Computed values

| compound | symmetry | theory | remark | bulk modulus [GPa] | lab value |
|---|---|---|---|---|---|
| Ba6PtAs2 | C2/m | PET-MAD-S 1.6 (machine-learned potential) | - | 18 | - |
| Zr4V3N7 | R3m | MACE-MPA-0 (machine-learned potential) | - | 234 | - |
| TiRu3Al2 | Cmmm | DFT-PBEsol | - | 225 | - |
| TiNb2N3 | P-6m2 | SevenNet-0 (machine-learned potential) | - | 328 | - |
| Cu2ZnI4 | I-42m | DFT-PBEsol | - | 24 | - |
| MgAsP | Pna21 | DFT (r2SCAN) | - | 53 | - |
| ZrSn3S7Se | Pm | DFT (LDA) | - | 39 | - |
| Ti4CO5 | C2/m | MACE-MPA-0 (machine-learned potential) | - | 145 | - |
| HfNbAg | P4/nmm | GAM | - | 119 | - |
| PtCo3Rh2Al6 | Amm2 | PET-OMat-S (machine-learned potential) | - | 176 | - |
| ordered Cd0.8Mg0.2S0.6Se0.4 | Cm | SevenNet-0 (machine-learned potential) | - | 47 | - |
| In2SbSe | P4/mmm | MACE-MPA-0 (machine-learned potential) | - | 46 | - |
| Sr3PdAl3Ge2 | P-62m | DFT-PBEsol | - | 60 | - |
| ZrU3S4Se4 | Pm | MACE-MPA-0 (machine-learned potential) | - | 98 | - |
| NbVMoSi2 | Cmmm | PET-MAD-S 1.6 (machine-learned potential) | - | 178 | - |
| rutile TiO2 | P42/mnm | DFT (r2SCAN) | - | 236 | bulk modulus = 217.1 GPa (rutile, isotropic polycrystalline average) |
| BeZnSnGeP4 | I-4 | DFT-PBEsol | - | 81 | - |
| MnFe4Pt4Ni | P4mm | DFT-PBEsol | not the ground state | 221 | - |
| Mg2Y2Pd8SnPb3 | Cm | SevenNet-0 (machine-learned potential) | - | 89 | - |
| Cs4AcY3Te8 | C2/m | MACE-MPA-0 (machine-learned potential) | - | 26 | - |
| PtZn | Pmmn | PET-OMAD-S (machine-learned potential) | - | 176 | - |
| Au4Ag3Sn2 | C2/m | MACE-MPA-0 (machine-learned potential) | - | 82 | - |
| WS2O | Cmme | DFT-PBEsol | - | 38 | - |
| BaMg3La2 | P4/mmm | DFT-PBEsol | - | 28 | - |